{"compound": "C15H11BrO2S", "space_group": "P-1", "method": "r2SCAN+rVV10", "CBM effective mass [m_0]": 7.20}
{"compound": "Ac2FeNpO8", "space_group": "P-1", "method": "r2SCAN+U", "CBM effective mass [m_0]": 28.00}
{"compound": "Ba2As6O11", "space_group": "P-1", "method": "r2SCAN meta-GGA", "CBM effective mass [m_0]": 3.60}
{"compound": "InRuI6", "space_group": "C2", "method": "r2SCAN+rVV10", "CBM effective mass [m_0]": 3.40}
{"compound": "ScAgSrTe3", "space_group": "C2/m", "method": "r2SCAN+rVV10", "CBM effective mass [m_0]": 0.49}
{"compound": "MnLi2GeCl6", "space_group": "R3", "method": "r2SCAN+U", "CBM effective mass [m_0]": 3.00}
{"compound": "WUTlO6", "space_group": "Imma", "method": "r2SCAN+U", "CBM effective mass [m_0]": 1.00}
{"compound": "BeGdRbS3", "space_group": "Cmcm", "method": "r2SCAN+rVV10", "CBM effective mass [m_0]": 0.86}
{"compound": "CuAsS2", "space_group": "Pnma", "method": "r2SCAN+rVV10", "CBM effective mass [m_0]": 0.45}
{"compound": "GaYNa2Cl6", "space_group": "R3", "method": "r2SCAN+rVV10", "CBM effective mass [m_0]": 2.80}
{"compound": "Cs4V2Se7", "space_group": "C2/m", "method": "r2SCAN+rVV10", "CBM effective mass [m_0]": 1.90}
{"compound": "Rb6I3Br2Cl", "space_group": "C2/m", "method": "r2SCAN+rVV10", "CBM effective mass [m_0]": 0.38}
{"compound": "NiBa2H6", "space_group": "Cmce", "method": "r2SCAN meta-GGA", "CBM effective mass [m_0]": 0.66}
{"compound": "SmKS2", "space_group": "R-3m", "method": "r2SCAN+rVV10", "CBM effective mass [m_0]": 0.55}
{"compound": "Cr3Mg2YS8", "space_group": "R-3m", "method": "r2SCAN meta-GGA", "CBM effective mass [m_0]": 1.20}
{"compound": "K8Sb2Te", "space_group": "Immm", "method": "r2SCAN+rVV10", "CBM effective mass [m_0]": 0.21}
{"compound": "Bi2ScRbCs2", "space_group": "Ibam", "method": "r2SCAN+rVV10", "CBM effective mass [m_0]": 0.39}
{"compound": "Mn4SiO7TeCl2", "space_group": "P21/m", "method": "r2SCAN+U+rVV10", "CBM effective mass [m_0]": 5.80}
{"compound": "Eu3GaO6", "space_group": "Cmc21", "method": "r2SCAN meta-GGA", "CBM effective mass [m_0]": 42.00}
{"compound": "altaite (PbTe)", "method": "HSE06 + SOC", "CBM effective mass [m_0]": 0.05, "experiment": "electron mass 0.22 m_e (300 K)"}
{"compound": "C4H14F5N2Sc", "space_group": "Ibam", "method": "r2SCAN+rVV10", "CBM effective mass [m_0]": 4.70}
{"compound": "Rb3GeS3", "space_group": "C2/m", "method": "r2SCAN+rVV10", "CBM effective mass [m_0]": 0.77}
{"compound": "TlZrF5", "space_group": "P21/c", "method": "r2SCAN meta-GGA", "CBM effective mass [m_0]": 1.10}
{"compound": "Rb3K2TlBr6", "space_group": "C2/m", "method": "r2SCAN+rVV10", "CBM effective mass [m_0]": 0.73}